- VRuP [Pnma]: DFT-HSE06 theoretical E$_{gap}$ 0.00 eV
- C$_{36}$H$_{34}$N$_2$ [P$\bar{1}$]: DFT-HSE06 theoretical E$_{gap}$ 2.87 eV
- Ra(OH)Br [Pnma]: DFT-HSE06 theoretical E$_{gap}$ 5.27 eV
- La$_2$NiPdZn$_4$ [Amm2]: DFT-r2SCAN theoretical E$_{gap}$ 0.00 eV
- SnS$_2$ (tin disulfide) [I$\bar{4}$2d]: DFT-HSE06 theoretical E$_{gap}$ 2.79 eV; vs expt.: SnS2 (CdI2 type, P-3m1): band gap = 2.22 eV (single crystal, 300 K, indirect, allowed transitions, optical absorption)
- La$_2$Au$_4$Ge$_3$Bi [P$\bar{4}$m2]: DFT-r2SCAN theoretical E$_{gap}$ 0.00 eV
- LaHfNbO$_6$ [P$\bar{3}$1c]: DFT-HSE06 theoretical E$_{gap}$ 5.39 eV
- KBa$_2$AcF$_8$ [I$\bar{4}$m2]: DFT-HSE06 theoretical E$_{gap}$ 8.73 eV